Simulation summary

α-cristobalite SiO2(101) with 4.9 F atoms per nm², ligand transfer F* + SiHCl(CH3)2 → H* + SiFCl(CH3)2, which hands H to a top Si atom (originally bonded to 3 O and 1 F), 1.63 nm² surface cell by rev-vdW-DF2//r2SCAN+rVV10 (remark: r2SCAN+rVV10 missed its lab check on barriers) -> intrinsic activation energy (relative to the adsorbed reactant) 1.68 eV, transition-state energy vs. reactants at infinite separation 1.35 eV, activation energy of the reverse reaction, measured from the adsorbed products 1.76 eV, overall barrier height with desorption, max(Ej − Ei) for state j after state i 1.68 eV
β-Si3N4(0001) with 6.0 NH2 and 6.0 NH per nm², reaction N-H* + SiH3(NsBu2) → N-SiH3* + HNsBu2 (first ligand exchange; NsBu2 = di-sec-butylamido), 1.50 nm² cell by rev-vdW-DF2//r2SCAN+rVV10 (remark: r2SCAN+rVV10 missed its lab check on barriers) -> Ea (from the adsorbed state) 1.31 eV, relative energy of the TS (separated reactants = 0) 0.78 eV, reverse barrier height measured from the adsorbed product state 1.35 eV, overall kinetic barrier (largest E_later − E_earlier over all pairs of states, counting desorption) 1.31 eV
Ge(100)-(2×1), with one I on each dimer atom, etch step (*Ge)2(*GeI)GeI + H2O(g) + H2O(g) → (*Ge)2(*GeI)Ge(OH) + HI(g) + H2O(g) (H2O replacing I, with a second H2O as the proton's relay), 1.28 nm² cell by r2SCAN+rVV10 (remark: this method missed its lab check on barriers; the saddle covers only part of the step) -> intrinsic activation energy (relative to the adsorbed reactant) 0.88 eV, transition-state energy vs. reactants at infinite separation 0.26 eV, reverse activation energy from an intermediate 0.66 eV, overall barrier height with desorption, max(Ej − Ei) for state j after state i 1.30 eV